At the r2SCAN-D4/SMD//B3LYP-D4 with no outer waters level, the aqueous conversion of [Ti(C2H7O7P2)(OH)(H2O)3]²⁺ (octahedral, singlet, ligand bound by 2 phosphoryl O, protonated at alcohol O and phosphoryl O ×3) to [Ti(C2H8O7P2)(OH)2(H2O)2]²⁺ (octahedral, singlet, ligand bound by 2 phosphoryl O, protonated at alcohol O and phosphoryl O ×4) (balanced by liquid water; ligand, in any protonation state: 1-hydroxyethane-1,1-diphosphonate) (remark: not checked against measurements) shows a ΔG° at 25 °C of 10.9 kJ/mol. At the r2SCAN with half a core hole level, an O atom (neighbours Ga at 1.88 Å (which has 4 O), Zn at 2.04 Å (3 O), In at 2.12 Å (5 O), Zn at 2.15 Å (5 O); 2.56 Å from the defect) at an O vacancy (charge 0; the missing O was bonded to 2 In and 2 Zn; nearest metals In at 1.8 Å, Zn at 2.0 Å, Zn at 2.1 Å, In at 2.4 Å and Zn at 3.2 Å) in a-In–Ga–Zn–O with cation ratio In:Ga:Zn = 3:1:1 (spectrum broadened by 1 eV, photon energies calibrated using the experimental ZnO peak) (remark: such values missed their lab check; a learned potential made the glass) shows an O K-edge onset energy (σ = 0.25 Mb) of 531.80 eV, an absorption-weighted mean photon energy ⟨E⟩ at the O K edge from 528 to 548 eV of 538.65 eV, an energy of the 1st of 2 peaks in the oxygen K-edge X-ray absorption spectrum of 534.8 eV and an absorption peak position E_peak at the O K edge (peak 2 of 2) of 537.9 eV. According to rev-vdW-DF2//r2SCAN+rVV10, the reaction P(SiH3)3(g) + Cl* → P(SiH3)2* + SiH3Cl(g) (exchange with a surface group; the two bonds swap partners) at a surface Ge atom on Ge(110) surface covered with adsorbed chlorine (surface supercell of 1.36 nm²) (remark: not checked against measurements; includes a rearrangement after desorption; includes the strain of a crowded layer) has a desorption energy E_des (gaseous product) of -1.75 eV. According to B2GP-PLYP-D3(BJ)//ωB97X-D3(BJ), the gas-phase dissociation YCl2I → YCl2 + I (remark: not checked against measurements) has a BDE(0 K) of 3.87 eV. At the HSE06 on r2SCAN geometries level, an O atom (bonded to 1 In, 2 Ga and 1 Zn; 2.67 Å from the defect) at an O vacancy holding two H (charge 0; as two H on metals; the missing O was bonded to 3 In and 1 Zn; nearest metals In at 2.1 Å, In at 2.1 Å, In at 2.1 Å, In at 3.3 Å and In at 3.8 Å) in a-In–Ga–Zn–O with cation ratio In:Ga:Zn = 4:1:1 (remark: such values missed their lab check; a learned potential made the glass; includes a lasting rearrangement of the glass) shows an electric quadrupole coupling constant C_Q of the O-17 nucleus of 3.09 MHz. At the GGA-PBEsol level, interstitial B segregated to the RuAl(110)/TiN(111) interface with Ti termination of the TiN (Γ = 1/1.64 atoms/nm², 13:21 interface supercell, twisted by 11.3°, TiN lattice strained 1.7% and -1.2%) (remark: not checked against measurements; an idealized interface, with no sites tried inside the TiN) shows a most negative segregation energy from an interstitial site in bulk RuAl (negative if segregation is favoured) of -1.06 eV. According to B2GP-PLYP-D3(BJ)//ωB97X-D3(BJ), the gas-phase electron-impact dissociative ionization e + ReO₃H → ReO₃⁺ + H + 2e (remark: not checked against measurements) has a thermochemical onset at 0 K of 13.69 eV. According to r2SCAN+rVV10, an m-ZrO₂ (100) slab in vacuum (P21/c, 2 cation layers) (unpassivated) (remark: not checked against measurements) has a mean d(M–O_2c) at the surface of 1.96 Å, an average Bader charge on surface O atoms bonded to 2 cations of -1.20 e, a mean d(M–O_4c) at the surface of 2.22 Å and an average Bader charge on surface O atoms bonded to 4 cations of -1.37 e. According to HSE, wurtzite Al₀.₆₇Sc₀.₃₃N:Hf with 12.5% cation-site substitution and 4.17% of cation sites vacant for charge compensation (zero stress, single Al₂₄Sc₁₆Hf₆N₄₈ SQS, monodomain state) (remark: not checked against measurements; functionals disagree widely) has an e33 of 3.44 C m⁻². According to one-shot HSE06 on r2SCAN+rVV10 orbitals and geometries, a free-standing (111) film of 5 cation layers cut from polar orthorhombic (Pca21) HfO2 (polar axis c, with 1 × (OH⁻ added on the positive face and H⁺ added on the negative face) per 45 Å² cell) (remark: this method missed its lab check; sensitive to the arrangement of H; the k-mesh can miss a band edge) has an E_vac − E_VBM(bulk) at the positive polar surface of 7.76 eV and a bulk-referenced ionization potential of the negatively polarized surface of 7.27 eV. According to harmonic transition-state theory on RPBE//rev-vdW-DF2, CH₃NH(ads) → CH₃N(ads) + H(ads) on Al-terminated γ-TiAl(110) has a 200 °C forward rate constant, log10(k/s⁻¹) of 3.7, a 300 °C forward rate constant, log10(k/s⁻¹) of 5.4, a 400 °C forward rate constant, log10(k/s⁻¹) of 6.5 and a log10(k_rev/s⁻¹) at 300 °C, per site at unit coverages of 1.7. At the optB88-vdW//r2SCAN+rVV10 level, the reaction [C4H7O2]* + Hf(NMe2)4 → NMe2* + [C4H7O2]Hf(NMe2)3 (Hf(NMe2)4 = tetrakis(dimethylamido)hafnium) at a full inhibitor layer of butanoic acid (bound by nPrCOOH + OH* → C4H7O2* + H2O; 3.4 per nm²), less one molecule per cell, on amorphous SiO₂ with 4.1 OH/nm² (supercell area of 1.45 nm²) (remark: not checked against measurements; a higher saddle may lie on the way; an unconfirmed saddle; one patch of a glass that a learned potential made; the slab has a lower form) shows a transition-state energy relative to the separated reactants of -0.08 eV and an activation energy from the adsorbed state of 1.19 eV. According to r2SCAN+rVV10, one Mo atom on free-standing pristine monolayer 1T-PtSe2 (remark: not checked against measurements) has a barrier to cross the sheet from its most stable binding site of 2.21 eV. At the transition-state theory on ωB97M-V//r2SCAN+rVV10 level, the reaction O-H* + GaCl3 → O-GaCl2* + HCl at a full inhibitor layer of (dimethylamino)trimethylsilane (bound by SiMe3(NMe2) + H* → SiC3H9* + C2H7N; 2.7 per nm²) on amorphous Al₂O₃ with 7.2 OH/nm² (1.11 nm² slab cell, gas phase at 10 Pa) (remark: not checked against measurements; one patch of a glass that a learned potential made; the slab has a lower form; with estimated vibrations) shows an Arrhenius activation energy of the reaction from the adsorbed state at 250 °C of 1.29 eV, a log k (base 10, k in s⁻¹) for the surface reaction from the adsorbed state at 250 °C of 0.7, a log10 k_r (reverse reaction, k_r in s⁻¹) at 250 °C of 10.0 and a decadic logarithm of the reaction probability per incident molecule at 250 °C of -3.2. According to HSE06+rVV10 on r2SCAN+rVV10 geometries, Ir adatom on freestanding 1H-MoS₂ (monolayer) with a triple S-column vacancy around one ring (remark: the same calculation in r2SCAN+rVV10 missed its lab check; may not be converged) has an E_TS − E_free atom for penetration through the sheet of -6.11 eV and an E_TS for penetration vs. adatom on the pristine sheet of -3.08 eV. According to r²SCAN, a Ga atom (with a share of the trapped electrons; neighbours O at 1.85, 1.90 and 1.93 Å; nearest metal Ga at 2.47 Å; 1.4 Å from the defect) at an O vacancy (charge 0; the missing O was bonded to 2 Ga and 1 Zn; nearest metals Ga at 1.4 Å, Ga at 1.4 Å, Zn at 2.1 Å, In at 3.1 Å and Zn at 3.2 Å) in a-In–Ga–Zn–O with cation ratio In:Ga:Zn = 1:1:2 (remark: not checked against measurements; a learned potential made the glass; with the core hole its sign may differ) has an initial-state Ga 1s core-level shift (CLS) from the mean Ga binding energy in the defect-free film of 0.09 eV and an initial-state Ga 1s core-level binding energy shift relative to the same atom in the defect-free structure of 0.38 eV. At the r2SCAN+rVV10 level, the reaction O-H* + Ru(tmm)(CO)3 → O-Ru(CO)3(tmm·H)* (Ru(tmm)(CO)3 = tricarbonyl(trimethylenemethane)ruthenium) at a full inhibitor layer of butanethiol (bound by BuSH + OH* → C4H9S* + H2O; 3.1 per nm²), less one molecule per cell, on amorphous Ta₂O₅ with 4.7 OH/nm² (supercell area of 1.27 nm²) (remark: not checked against measurements; an unconfirmed saddle; one patch of a glass that a learned potential made; the slab has a lower form) shows a transition-state energy relative to the separated reactants of -0.01 eV, an activation energy from the adsorbed state of 0.97 eV and a transition-state destabilization by the inhibitor (positive if raised), inhibited minus uninhibited surface at their respective best sites of -0.26 eV. According to r2SCAN+rVV10, a Mo atom (in ClMoO2; bonded to 2 O and Cl, and to 2 N of the surface) of the adsorbed product of the step N-H* + MoO2Cl2 → N-MoO2Cl* + HCl on GaN(10-10) with one NH₂ adsorbed at each top-layer Ga site and one H at each top-layer N site (surface coverage 1.01 nm⁻²) (remark: the product may have lower forms) has a shortest Mo–O bond length of 1.69 Å, a maximum Mo–O bond length of 1.73 Å, a bond distance R(Mo–Cl) of 2.39 Å, a smallest r(Mo–N) to a substrate atom of 1.93 Å, a max. Mo-N bond length (adsorbate-substrate) of 2.30 Å and a height h above the top non-H atom of the adsorbate-free slab of 1.2 Å. At the r²SCAN level, an O atom (of a hydroxyl; neighbours Ga at 1.92 Å (which has 5 O), Ga at 2.04 Å (5 O), In at 2.55 Å (6 O); H at 0.991 Å; 0.99 Å from the defect) at interstitial H (charge -1; as a hydroxyl; nearest metals Ga at 2.4 Å, Ga at 2.5 Å, In at 2.6 Å, Ga at 2.7 Å and In at 2.9 Å) in a-In–Ga–Zn–O with cation ratio In:Ga:Zn = 1:4:1 (remark: not checked against measurements; a learned potential made the glass; metals trap two of the electrons, and in HSE06 such forms are almost never as stable as charge +1; includes a lasting rearrangement of the glass; without the cell's charged background, about 0.2 eV higher per unit of positive charge; with the core hole its sign may differ) shows an initial-state O 1s core-level shift (CLS) from the mean O binding energy in the defect-free film of 0.90 eV and an initial-state O 1s core-level binding energy shift relative to the same atom in the defect-free structure of 1.06 eV. At the ωB97M(2)//PBE0-D3(BJ) level, the gas-phase reaction PtBr2 → PtBr + Br (remark: not checked against measurements; spin-orbit coupling is treated only roughly; the program warned about an electronic state) shows a bond-breaking enthalpy at 298 K of 289.4 kJ/mol. According to LAK on r2SCAN geometries, an O atom (bonded to 3 In and 1 Zn at 2.07 to 2.20 Å) in non-crystalline In-Zn oxide of metal composition In:Zn = 5:1 (pristine structure from quench run 1) (remark: such values missed their lab check; a learned potential made the glass) has an electric quadrupole coupling constant C_Q of the O-17 nucleus of 3.86 MHz. According to ωB97M-V//ωB97X-D3(BJ), WCl₂⁺ formation via neutral loss of OH from WCl₂(OH)⁺ in the gas phase (remark: not checked against measurements; a ground state's spin is unsure) has an energy of dissociation at 0 K of 5.19 eV. According to LDA, a perovskite (SrTiO₃)_8 cell with Y occupying 1 and Ta occupying 1 of the Ti positions (lowest-energy configuration found, zero stress, space group P1, pseudocubic axes with a ≤ b ≤ c) (remark: not checked against measurements) has a lattice parameter along the a axis of 3.913 Å, a b lattice parameter of 3.916 Å, a c lattice parameter of 3.925 Å, a V/f.u. of 60.14 Å^3, a mean octahedron–anion–octahedron bond angle of 162.9 deg and a max(abs(α − 90°), abs(β − 90°), abs(γ − 90°)) of 0.2 deg. At the rev-vdW-DF2 level, solid Tm(C2H12B2N)3(thf) (C2H12B2N has SMILES [BH3-][N+]([BH3-])(C)C) (molecular crystal in the P21/c structure, primitive cell of 4 formula units) shows a mean Tm–O bond distance of 2.334 Å, a mean Tm–B bond distance of 2.799 Å, a shortest intermolecular hydrogen–hydrogen contact distance of 2.18 Å, a closest intermolecular C···H contact of 2.81 Å and a closest intermolecular B···H contact of 2.97 Å.